First-principles data

Formula, Symmetry, System, Method, Result
intermetallic MnRh₂Ga, "Fm3̄m, No. 225", -, r²SCAN, average DOS within approximately ±0.2 eV of the Fermi level 0.592 states/eV per atom; average band velocity magnitude at EF 3.246 10⁵ m/s; spin polarisation in the vicinity of the Fermi level 61.73 %; arithmetic mean of the Voigt and Reuss shear moduli 92.96 GPa; VRH Young's modulus 240.5 GPa; elastic stiffness constant C11 283.7 GPa
Pd3InSn2, P-6m2, at 1 GPa, LAK, average DOS within approximately ±0.2 eV of the Fermi level 0.423 states/eV per atom